DFT results

1. RuAsTe [P21/c]: r²SCAN calculated smallest direct gap 1.370 eV
2. Ag2TlBiCl6 [R3], +1% (0001) biaxial strain: WC calculated smallest direct gap 2.467 eV